Calculated properties

compound; symmetry; case; theory; remark; result
Hg2MgTe6Zn3; P3m1; -; r²SCAN+D4; doubtful: it includes the strain energy of another functional's geometry; E_f -0.48 eV per atom
Cl4I2Rb2Se; I4/mmm; -; PBEsol; -; εs 12.5
Ta5Rh; P4/mmm; -; LDA; -; density of electronic states g(E) within roughly 0.2 eV on either side of the Fermi level 0.763 states/eV per atom
WTiSi2; P21/m; -; r²SCAN+SOC; -; E_f -0.38 eV per atom
Heusler Co2MnGa; Fm-3m; +1.6% uniaxial strain along [110], other dimensions held; r²SCAN; -; "average nearest-neighbor distance ⟨dNN⟩ 2.458 Å; shortest Ga nearest-neighbour distance 2.458 Å; d_max from Ga to its first coordination shell 2.484 Å"
ordered Ga0.625Sc0.375N; P3m1; -; evGW0@PBEsol; -; theoretical band-gap energy 3.37 eV
CsLiZnS2; I-4m2; -; MACE-MPA-0+D3(BJ) (machine-learned potential); -; E_f -1.25 eV per atom
BaBi2O4; R-3m; -; HSE06+D3; -; theoretical minimum direct band gap 3.761 eV
BaTiO3; Amm2; +2.25% shear strain between [100] and [001]; r²SCAN; -; "average nearest-neighbor distance ⟨dNN⟩ 2.048 Å; shortest Ba nearest-neighbour distance 2.769 Å; d_max from Ba to its first coordination shell 2.981 Å"
PbRh10Sn; C2/m; -2% axial strain in the [100] direction; PET-OMat-S (machine-learned potential); -; lowest q = 0 optical phonon frequency ν_opt (minus sign if imaginary) 66.56 cm⁻¹
SbSc2Zn; Amm2; -; rSCAN; -; "density of electronic states g(E) within roughly 0.2 eV on either side of the Fermi level 0.696 states/eV per atom; Fermi-surface average of vF 3.353 10⁵ m/s"
Ca2HfZrSb4; P2/m; -; HSE06; -; volume per atom 28.0 A^3/atom